Calculations on an a-LaPO₄ gate dielectric on GaN with r²SCAN with hybrid band edges (remark: a learned potential made the glass; this method failed a lab check: barrier for electrons) yield an electron barrier of 3.29 eV.

With r2SCAN, we obtain for Ca1 Er1 Ir2(102) (space group P4/mmm, No. 123) a work function of 3.39 eV.